Calculated properties

reaction Al(hfac)* → Al* + hfac* on Rh(211), hfac: hexafluoroacetylacetonate; rev-vdW-DF2 (remark: this method missed its lab check; a much lower path may exist); activation barrier from the adsorbed reactant: 1.70 eV
MoO(CH$_2$CHCH$_2$)* dissociation to Mo(CH$_2$CHCH$_2$)* + O* at the (321) surface of molybdenum; rev-vdW-DF2 (remark: this method missed its lab check); activation barrier from the adsorbed reactant: 0.47 eV
chd ligand loss on Ru(0001) (RuO(chd)* → RuO* + chd*), chd: 1,3-cyclohexadiene; RPBE//rev-vdW-DF2 (remark: the barrier may be far too high, as the path may not begin at the reactant's lowest pose; only an estimate, as no saddle converged); activation barrier from the adsorbed reactant: 1.53 eV
the reaction CHOH* → CH* + OH* on Si-terminated tetragonal MoSi2(112); optB88-vdW//rev-vdW-DF2 (remark: the same calculation in rev-vdW-DF2 missed its lab check; the surface itself rearranges); activation barrier from the adsorbed reactant: 0.57 eV
CHCH(CH)O* dissociation to CHCH(C)O* + H* at the (211) surface of iridium; rev-vdW-DF2 (remark: this method missed its lab check); activation barrier from the adsorbed reactant: 0.75 eV
breakup of a C6 chain into CCCC and C2 (all adsorbed) on the aluminum/scandium-terminated (111) face of Al$_3$Sc, chain-C6: a chain of bare carbon atoms; optB88-vdW//rev-vdW-DF2 (remark: the same calculation in rev-vdW-DF2 missed its lab check); activation barrier from the adsorbed reactant: 1.20 eV
chlorine loss from adsorbed CH$_3$Cl (CH$_3$Cl* → CH$_3$* + Cl*) on the Si/Ti-terminated C54-TiSi$_2$(131) slab with bulk axes a < b < c; RPBE//rev-vdW-DF2; activation barrier from the adsorbed reactant: 0.55 eV; energy of the transition state relative to the gas-phase reactant: 0.19 eV
cyclo[CH(SiCl)CHCHCHCH]* ⟶ (Cp)* + SiCl* on NiSi$_2$(111) with Si termination; optB88-vdW//rev-vdW-DF2 (remark: the same calculation in rev-vdW-DF2 missed its lab check); activation barrier from the adsorbed reactant: 0.70 eV
the reaction CH2CNC* → CH2C* + CN* on Co/Si-terminated CoSi(100); optB88-vdW//rev-vdW-DF2 (remark: the same calculation in rev-vdW-DF2 missed its lab check); activation barrier from the adsorbed reactant: 1.03 eV
splitting of surface-bound C$_2$H$_5$ into surface-bound C$_2$H$_4$ and one hydrogen adatom on the nickel/silicon-terminated (010) face of NiSi (b the shortest axis, c the longest); r²SCAN+rVV10//rev-vdW-DF2 (remark: the same calculation in rev-vdW-DF2 missed its lab check); activation barrier from the adsorbed reactant: 1.35 eV
reaction Al(CH3CH(CH2)CH3)(CH3)* → Al(CH3CH(CH2)CH3)* + CH3* on Al-terminated γ-TiAl(110); optB88-vdW//rev-vdW-DF2 (remark: the same calculation in rev-vdW-DF2 missed its lab check); activation barrier from the adsorbed reactant: 0.06 eV